When RuCrBa2O6 [P-6m2] is calculated with r²SCAN, the calculated band gap is 0.84 eV.
When BiAg2GeO5 [Cc] is calculated with r2SCAN+rVV10, the calculated band gap is 0.37 eV.
We ran HSE06 on Ba2NbMoO6 [R-3m] and found that its calculated band gap is 1.14 eV.
We ran r2SCAN+rVV10 on Nb2SeO6 [P2] and found that its calculated band gap is 0.00 eV.
We ran r²SCAN on MgIn2Ga [Cmc21] and found that its calculated band gap is 0.00 eV.
When ScSiBi4 [C2/m] is calculated with r2SCAN+rVV10, the calculated band gap is 0.00 eV.
When AlGa2Ru4Cr [I4/mmm] is calculated with r²SCAN, the calculated band gap is 0.00 eV.
We ran HSE06 on CaSrSi2F12 [P-42m] and found that its calculated band gap is 9.84 eV.
We ran r²SCAN on BeMnHfSc [F-43m] and found that its calculated band gap is 0.00 eV.
Measurements on ZnI2 (I41/acd) find a band gap of 4.75 eV. We ran r²SCAN on ZnI2 [I-42d] and found that its calculated band gap is 3.49 eV.
We ran HSE06 on Na2SiH6 [P-3m1] and found that its calculated band gap is 1.88 eV.
When GeTaWS7 [P2/m] is calculated with r2SCAN+rVV10, the calculated band gap is 0.00 eV.
We ran r2SCAN+U on Sr2YMnO5 [Pnma] and found that its calculated band gap is 2.25 eV.
When VCu2O5 [C2/m] is calculated with r²SCAN, the calculated band gap is 0.27 eV.
We ran HSE06 on VRhO4 [Pnc2] and found that its calculated band gap is 1.30 eV.
We ran r²SCAN on ZrGaO4 [P-1] and found that its calculated band gap is 3.10 eV.
When IrY3O6 [R-3] is calculated with HSE06, the calculated band gap is 3.85 eV.
When Mn3Cu2Te4 [Pna21] is calculated with r²SCAN, the calculated band gap is 0.87 eV.
We ran G₀W₀@HSE06 with spin-orbit coupling on PbTiSe3 [Pnma] (start: HSE06) and found that its calculated band gap is 0.84 eV.
We ran HSE06 on Cr2ZnTe4 [Fd-3m] and found that its calculated band gap is 0.28 eV.
When CdMgGe2P4 [Pc] is calculated with HSE06, the calculated band gap is 2.03 eV.
When Nb2AlScTe6 [P-1] is calculated with r2SCAN+rVV10, the calculated band gap is 0.00 eV.
We ran HSE06 on cubic spinel Rh2NiO4 and found that its calculated band gap is 2.47 eV.
When Zn4Te3Se [Pmn21] is calculated with HSE06, the calculated band gap is 2.21 eV.